Calculated properties

According to ωB97M-V//ωB97X-D3(BJ), the gas-phase dissociation SnH(OMe)⁻ → Sn(OMe)⁻ + H (remark: not checked against measurements) has a dissociation energy at 0 K of 2.67 eV.
At the DFT (LDA) level, TiO2 (anatase, 8 f.u.) with Ti partially replaced by 2 Ga and 2 Sb (most stable configuration found, fully relaxed cell, P2 symmetry, ideal anatase axes with a ≤ b) (remark: the same calculation in PBEsol on the r2SCAN+rVV10 structure missed its lab check) shows a high-frequency dielectric constant along a of 5.09, a high-frequency dielectric constant along b of 5.09 and an ε∞ (E ∥ c) of 5.15.
At the ωB97X-D3(BJ) level, the product complex for the gas-phase ligand-exchange reaction GeCl4 + AlI3 → GeCl3I + AlClI2 (calculated as a singlet) shows a ΔS(298 K, 1 bar) relative to separated reactants of -150.8 J/(mol K), a length of the additional Cl-Al bond between the two reactants of 2.46 angstrom, a Mayer bond index of the additional Cl–Al bond joining the two reactants of 0.45 and an overall charge on the first reactant's atoms by Hirshfeld (stockholder) partitioning of 0.00 e.
At the ωB97M(2)//PBE0-D3(BJ) level, the gas-phase reaction Sn(tBu)(NMe2)3 + H2O → Sn(tBu)(NMe2)2(OH) + HNMe2 (remark: not checked against measurements; the reactants first form a complex; the barrier from the reactants' complex may be much higher) shows a ΔH‡ (298 K), one step, relative to separated reactants of -3.9 kJ/mol.